Within r2SCAN ΔSCF on r2SCAN+rVV10 geometries, a surface Ta atom (bonded to 5 N, and to N of the adsorbate; 0.5 Å below the adsorbate-free surface's top heavy atom) beside intact adsorbed pyridine on bare cubic TaN(100), distorted (coverage 0.65 per nm²) (remark: its lab check passed, but had no case like this; the thin slab distorts; the surface is metastable, as it has a lower form; the slab is probably too thin, so it may be 0.4 eV off) is found to have a core-level Ta 4f7/2 binding-energy shift (relative to the substrate's own line) of 0.00 eV, an initial-state part of the Ta 4f7/2 shift (relative to the substrate's own line) of -0.10 eV and a final-state (screening) part of the Ta 4f7/2 shift (relative to the substrate's own line) of 0.10 eV.
Within RPBE ΔSCF on r2SCAN+rVV10 geometries, a Ta atom (in Cl4Ta; bonded to 4 Cl, and to 2 O of the surface) of reacted TaCl5 (split into Cl4Ta (on Mo and O) and Cl (on Mo)) on Mo(110) surface with a 1/2 ML (2×1) oxygen overlayer in threefold sites (adsorbate coverage of 0.89 per nm²) (remark: not checked against measurements; other products may be lower; less sure for a transition metal in a compound) is found to have a core-level Ta 4f7/2 binding-energy shift (relative to Ta bonded to 5 Cl in gaseous TaCl5, after adding the adsorbate-free surface's work function) of -3.47 eV.
Within PBEsol ΔSCF on r2SCAN+rVV10 geometries, a Ta atom (bonded to 5 N) of gaseous pentakis(dimethylamido)tantalum (Ta(NMe2)5) (isolated gas-phase molecule) (remark: its lab check passed, but lacked some of these elements; less sure for a transition metal in a compound) is found to have a core-level Ta 4f7/2 binding-energy shift (relative to Ta bonded to 5 Cl in gaseous TaCl5) of -4.35 eV.